Calculated properties

Compound & Case & Functional & Remark & Molecular adsorption energy (negative if bound) [eV] \\
\hline
clean W(110) & tetrakis(dimethylamido)hafnium adsorbed on a full inhibitor layer of benzaldehyde (bound by benzaldehyde → C7H5O* + ½ H2; 2.0 per nm²), cell footprint 1.48 nm² & r2SCAN+rVV10 & not checked against measurements & -0.96 \\